Computed values

According to HSE06 on r2SCAN geometries, an O atom (bonded to 2 In and 2 Zn at 1.94 to 2.32 Å) in amorphous InGaZnO_x (In/Ga/Zn molar ratio 3/1/1) (defect-free, quenched sample 5) (remark: such values missed their lab check; a learned potential made the glass) has a quadrupole coupling C_Q of ¹⁷O of -1.75 MHz.
According to LAK on r2SCAN geometries, an O atom (bonded to 1 In, 1 Ga and 2 Zn; 3.20 Å from the defect) at interstitial H (charge -1; as H on metal; nearest metals Zn at 1.6 Å, In at 2.2 Å, Zn at 2.6 Å, Ga at 2.7 Å and Ga at 3.1 Å) in amorphous InGaZnO_x (In/Ga/Zn molar ratio 1/3/6) (remark: such values missed their lab check; a learned potential made the glass; usually not the lowest form at this charge; includes a lasting rearrangement of the glass) has a quadrupole coupling C_Q of ¹⁷O of 3.24 MHz.
According to r2SCAN+rVV10, beryllium-doped Hf0.5Zr0.5O2 in the polar Pca2_1 phase, Be on 3.12% of cation sites with compensating V_O on 1.56% of O sites ((111) film at 0% biaxial strain, one quasi-random Zr16Hf15BeO63 cell, lowest unconstrained path found for polarization reversal in 32 formula units) (remark: not checked against measurements) has a switching barrier of 30.1 meV per formula unit.
At the r2SCAN+rVV10 level, silicon and cerium co-doped Hf0.5Zr0.5O2, monoclinic P21/c polymorph, 6.25% and 6.25% of cation sites respectively (stress-free, one quasi-random Hf14Zr14Si2Ce2O64 cell) (remark: the monoclinic phase is strongly distorted) shows a mean Born effective charge of Si of 3.92 e, a mean Born effective charge of Hf of 5.14 e, a mean Born effective charge of Zr of 5.26 e, a mean Born effective charge of Ce of 5.48 e and a mean Born effective charge of O of -2.57 e.
According to r²SCAN, a nitrogen–hydrogen defect pair (N_P–H_i) in GaP (gallium(III) phosphide) (charge 0, C3v symmetry, local vibrational mode: the 2nd highest of 4, a bend or wag of H across its bond to N, 2-fold degenerate) has an isotope shift of the harmonic wavenumber (D in place of the defect's H) of -258.3 cm-1, a harmonic H/D wavenumber ratio (D in place of the defect's H) of 1.367 and an isotope shift of the harmonic wavenumber (¹⁵N in place of ¹⁴N at the defect's N) of -1.5 cm-1.
At the r2SCAN + T-matrix and Boltzmann transport level, Ir on Ga's site in zinc-blende GaAs (space group F-43m) (charge +1, 1 unpaired electron, no free-carrier scattering, 1e20 defects/cm³) (remark: this method missed its lab check on dopants that give free carriers; the defect's scattering is probably a little low; leaves out scattering by the defect's spin or reorientation; rough, as its electronic state depends on the k-points) shows a mean phonon-defect scattering rate (0.5 THz) of 0.62 ns⁻¹, a mean phonon-defect scattering rate (1 THz) of 36 ns⁻¹, a mean phonon-defect scattering rate (1.5 THz) of 160 ns⁻¹, a mean phonon-defect scattering rate (2 THz) of 77 ns⁻¹, a mean phonon-defect scattering rate (3 THz) of 53 ns⁻¹ and a mean phonon-defect scattering rate (4 THz) of 38 ns⁻¹.
According to r2SCAN+rVV10, a vacuum-separated HfO2 (-101) slab containing 8 cation layers and constructed from the monoclinic structure (space group P21/c) (with 5 H2O taken up on each face per 35 Å² cell) (remark: not checked against measurements) has a mean bond length in cation layer 1 (counted from the surface, mean of both faces) of 2.130 Å, a mean bond length in cation layer 2 (counted from the surface, mean of both faces) of 2.126 Å, a mean bond length in cation layer 3 (counted from the surface, mean of both faces) of 2.125 Å and a mean bond length in cation layer 4 (counted from the surface, mean of both faces) of 2.125 Å.
According to ωB97M-V//r2SCAN+rVV10, PH3 on AlN(0001) with F:top-Al = 3:4 (coverage 1.00 per nm², intact) (remark: not checked against measurements; the slab has an unscreened polarization field; a bond of the surface opens) has an adsorption energy (negative if bound) of -1.67 eV.
At the HSE level, silicon on the carbon site complexed with vanadium on the silicon site in 4H-carborundum (in its lowest form at each charge) (remark: not checked against measurements) shows a change in formation energy at a hydrostatic volume change of -1.5% (charge -1, Fermi level at the valence band top) of 400 meV, a change in formation energy at a hydrostatic volume change of +1.5% (charge -1, Fermi level at the valence band top) of -393 meV, a change in formation energy at -2% biaxial strain in the (001) plane (charge -1, Fermi level at the valence band top) of 1093 meV, a change in formation energy at +2% biaxial strain in the (001) plane (charge -1, Fermi level at the valence band top) of -1248 meV, a change in formation energy at -1% strain under uniaxial stress along [100] in the most favourable orientation (charge -1, Fermi level at the valence band top) of 158 meV and a change in formation energy at +1% strain under uniaxial stress along [100] in the most favourable orientation (charge -1, Fermi level at the valence band top) of -272 meV.
According to harmonic transition-state theory on RPBE//rev-vdW-DF2, the reaction Ru(tmm)(CO)3* → Ru(CH2C(CH)CH2)(CO)3* + H* on Al-terminated RuAl(100) precovered with 3.1 CH3CH(CH2)CH3 per nm² (1.61 nm² cell, tmm: trimethylenemethane) (remark: may be too fast, as any rise to the separated fragments isn't counted) has a log10 of the reaction probability per collision from the gas (300 °C, if the layer doesn't block it) of -32.4.
At the r²SCAN level, RuO2 (ruthenium oxide) (space group P42/mnm) (rutile-type structure, in shear on (110) along [001], other stresses relaxed) (remark: not checked against measurements; run without spin, though a magnetic state lies lower at the highest stress; approximate; only a few wavevectors were tested) shows a true stress at the first instability (by a soft phonon) of 27.4 GPa and an engineering shear strain at the first instability of 24.7 %.
At the LAK on r2SCAN geometries level, Zn2SnO4 (P4122):W_Zn 12.5%, 3.1×10²¹ cm⁻³ (periodic array of neutral dopants, site beside 6 O, at the undoped r2SCAN lattice, site symmetry 2, no spin-orbit coupling) (remark: not checked against measurements) shows a shift of the conduction band edge on doping (aligned at the host's cores) of -0.049 eV, a spectral weight kept by the conduction band edge of 66 %, a share of the conduction band edge on W of 18 % and a spin splitting of the conduction band edge (minority minus majority) of 0.041 eV.
At the r2SCAN+rVV10 level, the initially bare anatase TiO2(001) surface at an adsorbed HBr coverage of 10.9 nm⁻² (1.28 nm² cell) (remark: a lower structure may exist; a rebuilt layer, which a real surface needn't reach; the starting surface has a lower form) shows a mean Bader charge (added H bonded to 1 O) of 0.63 e and a mean H-O bond length (added H bonded to 1 O) of 0.991 Å.
According to LAK on r2SCAN geometries, an H atom (of a hydroxyl; nearest O at 0.974 and 2.26 Å; its O has Ga at 1.93 Å (which has 4 O), In at 2.21 Å (5 O)) at interstitial H (charge +1; as a hydroxyl; nearest metals Ga at 2.4 Å, Ga at 2.6 Å, In at 2.6 Å, Zn at 2.8 Å and In at 3.3 Å) in amorphous InGaZnO_x (In/Ga/Zn molar ratio 1/4/1) (remark: such values missed their lab check, which had only other elements; a learned potential made the glass; includes a lasting rearrangement of the glass) has a quadrupole coupling C_Q of ²H of 0.273 MHz and a field-gradient asymmetry η of 0.07.
At the r²SCAN level, a Zn atom (bonded to 5 O; 3.69 Å from the defect) at interstitial H (charge -1; as H on metal; nearest metals Zn at 1.7 Å, In at 2.1 Å, In at 2.2 Å, In at 3.0 Å and In at 3.0 Å) in amorphous In-Zn oxide (In:Zn = 2:1) (remark: such values missed their lab check; a learned potential made the glass; usually not the lowest form at this charge) shows a quadrupole coupling C_Q of ⁶⁷Zn of 14.1 MHz and a field-gradient asymmetry η of 0.72.
According to optB88-vdW on rev-vdW-DF2 geometries, an ordered monolayer of the thiol C10H5F17S (R-SH → RS* + ½ H2, R = 1H,1H,2H,2H-perfluorodecyl) on (111) face of bare palladium (2.54 molecules per nm², 1 per cell) (remark: this kind of calculation missed its lab check; r2SCAN+rVV10's magnetism here may be an artefact; such changes were mostly too negative; noisy by about 0.05 eV) has a change in work function on coating of -0.28 eV.
At the r²SCAN level, substitutional Cu on Ir sites at the IrAl(110)/TaN(0001) interface (WC-type TaN, Ta-terminated) (most stable site, one solute atom per 1.14 nm², matched at 9:16 surface cells, rotated by 5.9°, TaN strained by -0.4% and -4.2%) (remark: an idealized interface, with no sites tried inside the TaN) shows a shortest Cu-Al distance from the solute of 2.47 Å, a shortest Cu-Ta distance from the solute of 2.71 Å, a shortest Cu-Ir distance from the solute of 2.98 Å and a Voronoi volume of the Cu solute of 14.0 Å³.
According to detailed balance with unit sticking on optB88-vdW//rev-vdW-DF2, HF on θ-CuAl2(101), Al/Cu termination (remark: the same calculation in rev-vdW-DF2 missed its lab check on binding energies) has a log10 of the desorption rate constant in s⁻¹ (200 °C) of 11.4, a log10 of the desorption rate constant in s⁻¹ (300 °C) of 11.8 and a log10 of the desorption rate constant in s⁻¹ (400 °C) of 12.1.
According to PBEsol on HSE06 geometries, a nitrogen–nitrogen defect pair (N_O–N_O) in MgO (magnesia) (charge +2, spin 1, about D2h symmetry, nucleus: Mg with 4 O at 1.91 to 2.17 Å and 2 N at 2.01 to 2.03 Å, 2.01 Å from the atom with the most spin, mean of 2 alike) has a quadrupole coupling eQVzz/h of ²⁵Mg of 10.1 MHz and a net spin on the atom (in its Voronoi cell) of 0.038 electrons.
According to RPBE, Cu diffusion along the Σ13 (31-40)[0001] symmetric tilt grain boundary in hcp Ru (remark: the same calculation in r2SCAN missed its lab check) has an activation energy including any defect formation (along [0001]) of 2.63 eV, an activation energy including any defect formation (along [5-720]) of 2.75 eV, an activation energy in the easiest direction minus the bulk's of -1.80 eV and an activation energy in the easiest direction minus the bulk's, plus the segregation energy of -2.44 eV.
At the rev-vdW-DF2 level, the band of the antisymmetric Si-O stretch of O bonded to two Si (mixed with the rock of CH3 bonded to N; antisymmetric N-C stretch of CH3 bonded to N; one mode per cell) at the reacting site after the step O-H* + SiMe2(NMe2)2 → O-SiMe(NMe2)2* + CH4 on amorphous SiO2 with 4.1 OH per nm² (1.5 nm² cell) (remark: such values missed their lab check in r2SCAN+rVV10; one small patch, and a learned potential made the glass; the product may have lower forms) shows a harmonic wavenumber of 1122 cm-1.
At the ωB97M-V/SMD//B3LYP-D4 level, the aqueous cleavage of the Ge-Si bond of GeH2(SiH3)-SiH3 (a cluster model of SiGe) by F⁻ (4 further explicit waters, etchant at 1 mol/L, direct path with no adduct) (remark: this method missed its lab check) shows a Gibbs energy of the reactant complex relative to the separated reactants (25 °C) of 21.3 kJ/mol, a Gibbs energy of the first transition state relative to the separated reactants (Ge-F forms, Ge-O forms and Ge-Si breaks, 25 °C) of 165.0 kJ/mol, a Gibbs energy of the intermediate relative to the separated reactants (with the bond broken and a new group on the center, 25 °C) of 159.1 kJ/mol, a Gibbs energy of the second transition state relative to the separated reactants (Ge-F breaks and H transfer, 25 °C) of 166.7 kJ/mol and a Gibbs energy of the product complex relative to the separated reactants (25 °C) of 34.1 kJ/mol.
At the r2SCAN+rVV10 on rev-vdW-DF2 geometries level, an ordered monolayer of the alcohol C18H38O (R-OH → RO* + ½ H2, R = octadecyl) on (100) face of bare copper (5.26 molecules per nm², 2 per cell) (remark: not checked against measurements) shows a reaction energy per molecule (from the uncoated surface and the gas, negative if favourable) of -2.11 eV and a work function of the uncoated surface of 4.66 eV.
According to PBEsol on HSE06 geometries, Cl on O's site next to Sr on Zr's site in monoclinic ZrO2 (space group P21/c) (charge -2, spin 1/2, on the O site with 3 Zr at a mean 2.09 Å, about C1 symmetry, nucleus: Zr with 7 O at 2.06 to 2.30 Å, 3.09 Å from the atom with the most spin) (remark: hardly checked against measurements for such a metal; much of the isotropic part may be the PAW potential's error; the isotropic part is numerically unsure by about 3 MHz; the orbital term is left out, and may be large; the isotropic part lacks core polarization) has an isotropic ⁹¹Zr hyperfine coupling a of 27.0 MHz.